Simulation summary

PBEsol gives Ga4N3As [R3m] a D(E) averaged from about 0.2 eV below to about 0.2 eV above EF of 0.142 states/eV per atom. PBE gives ordered W0.5Mo0.5 [Cmmm] (on the lattice of NbMo) a D(E) averaged from about 0.2 eV below to about 0.2 eV above EF of 0.557 states/eV per atom and an average electron speed at the Fermi level of 7.199 10⁵ m/s. PBE gives Ba3Al3SiGe2 [R32] (+4.5% biaxial strain in the (0001) plane, other dimensions held) a D(E) averaged from about 0.2 eV below to about 0.2 eV above EF of 0.600 states/eV per atom and a ⟨σ∥⟩ (tension positive) of 4.441 GPa. PBE gives WSiC2 [P3m1] a D(E) averaged from about 0.2 eV below to about 0.2 eV above EF of 0.268 states/eV per atom and an average electron speed at the Fermi level of 4.617 10⁵ m/s. PBE predicts that manganese zinc oxide (MnZnO2) [Pmc21] (remark: doubtful) has a D(E) averaged from about 0.2 eV below to about 0.2 eV above EF of 0.063 states/eV per atom and a near-EF spin polarization of 74.83 %. r2SCAN predicts that PbZnSSe [P4/mmm] (at 4 GPa) has a D(E) averaged from about 0.2 eV below to about 0.2 eV above EF of 0.182 states/eV per atom and an average electron speed at the Fermi level of 7.730 10⁵ m/s. PBE+D3(BJ) gives NbSSe [R3m] a D(E) averaged from about 0.2 eV below to about 0.2 eV above EF of 0.886 states/eV per atom and an average electron speed at the Fermi level of 2.316 10⁵ m/s. PBE predicts that Na2Ti2Sb2O [I4/mmm] (-1.2% biaxial strain in the (001) plane) has a D(E) averaged from about 0.2 eV below to about 0.2 eV above EF of 0.525 states/eV per atom, a near-EF spin polarization of -14.61 %, a largest local spin magnetic moment μ_spin of 0.115 Bohr magnetons, an E_strain of 2.844 meV atom⁻¹ and a ⟨σ∥⟩ (tension positive) of -1.765 GPa. PBE gives cubic perovskite SrNbO3 [Pm-3m] (-2% uniaxial strain along [001]) a D(E) averaged from about 0.2 eV below to about 0.2 eV above EF of 0.230 states/eV per atom. PBE predicts that Cd3CSe [Pmmm] has a D(E) averaged from about 0.2 eV below to about 0.2 eV above EF of 0.114 states/eV per atom. PBE predicts that intermetallic PbBi [P4/mmm] (-2% biaxial strain in the (110) plane) has a D(E) averaged from about 0.2 eV below to about 0.2 eV above EF of 0.529 states/eV per atom, an average electron speed at the Fermi level of 10.67 10⁵ m/s and a ⟨σ∥⟩ (tension positive) of -0.445 GPa. LDA predicts that ordered W0.375Mo0.625 [C2/m] has a D(E) averaged from about 0.2 eV below to about 0.2 eV above EF of 0.533 states/eV per atom. PBE gives Co2IrSi6 [I4/mmm] (on the lattice of Co2NiSi6) a D(E) averaged from about 0.2 eV below to about 0.2 eV above EF of 0.292 states/eV per atom. r2SCAN predicts that FePdB2 [I-4m2] has a D(E) averaged from about 0.2 eV below to about 0.2 eV above EF of 0.412 states/eV per atom, a near-EF spin polarization of 5.39 % and a largest local spin magnetic moment μ_spin of 1.515 Bohr magnetons. PBEsol predicts that ordered Ge0.75Sn0.25 [P-6m2] has a D(E) averaged from about 0.2 eV below to about 0.2 eV above EF of 0.452 states/eV per atom. PBEsol predicts that Ba3CaSb2O [P4/mmm] (remark: doubtful) has a D(E) averaged from about 0.2 eV below to about 0.2 eV above EF of 0.158 states/eV per atom.